anti-CdI2-type Ti2O (P-3m1), -4.5% biaxial strain in the (0001) plane, other dimensions held
functional: GFN1-xTB (tight binding)
density of states N(E) averaged over approximately EF ± 0.2 eV: 1.768 states/eV per atom
Fermi-surface average of vF: 0.853 10⁵ m/s
strain energy per atom: 67.34 meV atom⁻¹
average in-plane normal stress (+ tensile, − compressive): -21.52 GPa

hexagonal indium phosphide (InP) (P-6m2, No. 187)
functional: DFT (r2SCAN)
density of states N(E) averaged over approximately EF ± 0.2 eV: 0.466 states/eV per atom
Fermi-surface average of vF: 8.503 10⁵ m/s

LaGa2 (P6/mmm)
functional: DFT (PBEsol)
density of states N(E) averaged over approximately EF ± 0.2 eV: 0.554 states/eV per atom
Fermi-surface average of vF: 4.563 10⁵ m/s

tetragonal Sr2ZrRuO6 (I4/m, No. 87), constrained to the Sr2HfZrO6 lattice
functional: DFT (PBEsol)
density of states N(E) averaged over approximately EF ± 0.2 eV: 0.274 states/eV per atom
spin polarization near the Fermi level: -95.34 %
largest local spin magnetic moment μ_spin: 1.398 μ_B

In2TeS (R-3m), at 1.5 GPa
functional: revTPSS
density of states N(E) averaged over approximately EF ± 0.2 eV: 0.456 states/eV per atom
Fermi-surface average of vF: 7.570 10⁵ m/s

rhombohedral SbTe3 (R3m, No. 160), pressurized to 8 GPa
functional: DFT (PBE)
density of states N(E) averaged over approximately EF ± 0.2 eV: 0.562 states/eV per atom
Fermi-surface average of vF: 9.140 10⁵ m/s

PtCoGeSi (Pm), +1.5% biaxial strain in the (100) plane
functional: DFT (PBE)
density of states N(E) averaged over approximately EF ± 0.2 eV: 0.210 states/eV per atom

monoclinic Co3Pd (C2/m, No. 12), spin-unpolarized
functional: DFT (PBEsol)
density of states N(E) averaged over approximately EF ± 0.2 eV: 2.453 states/eV per atom
Fermi-surface average of vF: 1.991 10⁵ m/s
energy relative to the ferromagnetically initialized state: 248.7 meV per Co atom

TiTaW6 (Pmmm), +1.6% biaxial strain in the (001) plane
functional: WC
density of states N(E) averaged over approximately EF ± 0.2 eV: 0.525 states/eV per atom

hexagonal Ni3Co3Al2 (P-6m2, No. 187), constrained to the Ir3Co3Al2 lattice
functional: revPBE
density of states N(E) averaged over approximately EF ± 0.2 eV: 1.479 states/eV per atom
spin polarization near the Fermi level: -75.27 %
largest local spin magnetic moment μ_spin: 1.402 μ_B

cesium-I
functional: DFT (PBEsol)
density of states N(E) averaged over approximately EF ± 0.2 eV: 1.274 states/eV per atom
Fermi-surface average of vF: 5.328 10⁵ m/s

orthorhombic PtCuAsS2 (Cmc2_1, No. 36), ε = +2.4% along [010], all other strain components zero
functional: DFT (r2SCAN)
remark: doubtful
density of states N(E) averaged over approximately EF ± 0.2 eV: 0.081 states/eV per atom

MoSnSSe3, 2D form
functional: DFT (PBE)
density of states N(E) averaged over approximately EF ± 0.2 eV: 0.402 states/eV per atom

tetragonal Pb2NiN2 (I4/mmm, No. 139), pressurized to 8 GPa
functional: DFT (r2SCAN)
density of states N(E) averaged over approximately EF ± 0.2 eV: 0.813 states/eV per atom

hcp Rh (P63/mmc), -1% uniaxial strain along [0001]
functional: revPBE
density of states N(E) averaged over approximately EF ± 0.2 eV: 1.743 states/eV per atom

α-iron
functional: DFT (PBEsol)
density of states N(E) averaged over approximately EF ± 0.2 eV: 0.950 states/eV per atom
Fermi-surface average of vF: 4.166 10⁵ m/s
spin polarization near the Fermi level: 44.73 %
largest local spin magnetic moment μ_spin: 2.086 μ_B
observed: ordered moment 2.18 μB (for Fe, net of 3d and 4s parts, neutron diffraction)

trigonal Re2S2SeTe (P3m1, No. 156)
functional: PBE+D3(BJ)
density of states N(E) averaged over approximately EF ± 0.2 eV: 0.798 states/eV per atom

orthorhombic ruthenium diboride (RuB2) (Pmmn, No. 59), under biaxial strain of +1.6% in the (001) plane
functional: DFT (PBEsol)
density of states N(E) averaged over approximately EF ± 0.2 eV: 0.217 states/eV per atom
strain energy per atom: 8.710 meV atom⁻¹
average in-plane normal stress (+ tensile, − compressive): 9.636 GPa

rhombohedral BePbAs2 (R3m, No. 160), uniaxial strain ∥ [11-20]: -3.6%
functional: PW91
density of states N(E) averaged over approximately EF ± 0.2 eV: 0.141 states/eV per atom

tetragonal CoPtNi6 (P4/mmm, No. 123)
functional: DFT (PBE)
density of states N(E) averaged over approximately EF ± 0.2 eV: 1.416 states/eV per atom
spin polarization near the Fermi level: -71.18 %
largest local spin magnetic moment μ_spin: 1.835 μ_B

monoclinic MnFe2Ni3 (P2/m, No. 10), under biaxial strain of -2.25% in the (001) plane
functional: DFT (r2SCAN)
density of states N(E) averaged over approximately EF ± 0.2 eV: 0.600 states/eV per atom
spin polarization near the Fermi level: -47.22 %
largest local spin magnetic moment μ_spin: 3.349 μ_B

trigonal Mn2ZnTe3 (P-3m1, No. 164), uniaxial strain ∥ [0001]: -1.5%
functional: DFT (PBE)
density of states N(E) averaged over approximately EF ± 0.2 eV: 0.458 states/eV per atom
spin polarization near the Fermi level: 8.83 %
largest local spin magnetic moment μ_spin: 4.165 μ_B

orthorhombic WGe2O6 (C222, No. 21)
functional: DFT (PBEsol)
density of states N(E) averaged over approximately EF ± 0.2 eV: 0.192 states/eV per atom

SrSnPb2 (P4/mmm), at 1.5 GPa
functional: DFT (PBEsol)
remark: doubtful
density of states N(E) averaged over approximately EF ± 0.2 eV: 0.327 states/eV per atom
Fermi-surface average of vF: 4.969 10⁵ m/s